Mn2AlZn (space group P4/mmm) was studied in RPA@PBEsol (remark: doubtful: it includes the strain energy of another functional's geometry), where its MnAl–MnZn mixing energy (Pm-3m endmembers as reference) equals 33.81 meV per atom.